| crystal | space group | method | result |
|---|---|---|---|
| YSc3Au4 | R-3m, No. 166 | r2SCAN meta-GGA | interband contribution to ε_2 at 0.5 eV 109; interband contribution to ε_2 at 0.75 eV 41; interband contribution to ε_2 at 1 eV 17; interband contribution to ε_2 at 1.25 eV 9.5; interband contribution to ε_2 at 1.5 eV 8.2; interband contribution to ε_2 at 2 eV 6.7 |
| Ti6NbPt5 | P2/m, No. 10 | r2SCAN meta-GGA | heat of formation -0.83 eV atom⁻¹ |
| FeU2Se5 | C2/c, No. 15 | r2SCAN meta-GGA | average Bader volume of Fe 11.8 Å3; average Bader volume of U 20.2 Å3; average Bader volume of Se 27.2 Å3 |
| Sc5Pd6Al | Immm, No. 71 | r2SCAN meta-GGA | calculated band gap 0.00 eV |
| HgAuI3 | P-1, No. 2 | r²SCAN+rVV10 | average Bader volume of Hg 26.4 Å3; average Bader volume of Au 29.7 Å3; average Bader volume of I 42.6 Å3 |
| Cu2FeCrO4 | P-3m1 | r²SCAN+U | elastic constant C11 242 GPa; elastic constant C12 81.0 GPa; elastic constant C13 123 GPa; elastic constant C33 480 GPa; elastic constant C44 27.6 GPa; elastic constant C14 0.8 GPa |
| RbInThCl6 | P-31c, No. 163 | r²SCAN+rVV10 | n(Th 5f) per atom summed over filled states 0.6; occupied Th 5f band centre relative to the VBM -2.14 eV; n(Cl 3p) per atom summed over filled states 5.4; occupied Cl 3p band centre relative to the VBM -2.40 eV |
| Hg2SnBr8 | C2/m | r²SCAN+rVV10 | electric field gradient V_zz at Sn -4.82 ×10²¹ V/m²; EFG asymmetry (Sn) 0.25 |
| Na3Ag3W2O6F6 | R-3 | r2SCAN meta-GGA | band-gap shift per unit pressure -14.9 meV/GPa; calculated bandgap volume deformation potential α_V 0.85 eV; calculated derivative of the smallest direct gap with respect to ln V 1.31 eV; hydrostatic bulk modulus 57.3 GPa |
| Mg4PdAg2In | R-3m | r2SCAN meta-GGA | n(In 5p) per atom summed over filled states 3.5; centroid of the occupied In 5p PDOS (E_F = 0) -2.76 eV |
| La3CoAl2O9 | P-3m1, No. 164 | r²SCAN+U | DOS effective mass m_d* of the conduction band 4.0 m_e; 300 K effective density of conduction-band states N_C 2e+20 per cm³; gap to the next-higher conduction band 0.35 eV; hole effective mass m_h* 5.0 m_e; m*_DOS,h 17 m_e; N_V (300 K) 1.7e+21 per cm³ |
| Mg2Rh5GaB2 | P4/mbm, No. 127 | r2SCAN meta-GGA | interband contribution to ε_2 at 3 eV 10; interband contribution to ε_2 at 5 eV 7.4 |